Compound	Space group	Method	Width of hyperbolic range [eV]	Mean interband ε2 from 800 to 2500 nm
rhombohedral Ag2Ca2Pd15	R-3m, No. 166	r²SCAN	0.00	45
trigonal copper ditelluride	P-3m1, No. 164	r²SCAN+rVV10	0.00	51
rhombohedral titanium nitride	R3m, No. 160	r²SCAN	0.00	39
Sc4MgPdZn2	R-3m	r²SCAN	0.00	27
tetragonal Au4Ga3La2Zn	P-4m2, No. 115	r²SCAN	0.00	36
Mg14NiSn	P-6m2	r²SCAN	0.00	72
tetragonal AgIrMg5	P4/mmm, No. 123	r²SCAN	0.00	33
tetragonal Ge2LaMgRu2	P4mm, No. 99	r²SCAN	0.00	11